{"formula": "[MoO3(C2H3O2)(C2H4O2)]- (solvent: water)", "case": "distorted octahedral, singlet, ligand bound by 3 carboxyl O, protonated at carboxyl O; ligand, in any protonation state: acetate", "xc": "ωB97M-V/SMD//B3LYP-D4 with no outer waters", "min. WBI, Mo–O(ligand carboxyl)": 0.16, "maximum Mo–O(carboxyl) Wiberg bond index (WBI)": 0.29, "minimum Mo=O Wiberg bond order": 1.35, "largest Wiberg index of the Mo–oxido bonds": 1.61}